First-principles data

[HSE06] 57R-carborundum: calculated band gap = 2.73 eV [experimental value: SiC (3C): band gap = 2.3 eV (indirect; same value listed for 0 K and room temperature)]
[r²SCAN] rhombohedral Ag1 Ni1 Te2 in R-3m, #166: calculated band gap = 0.00 eV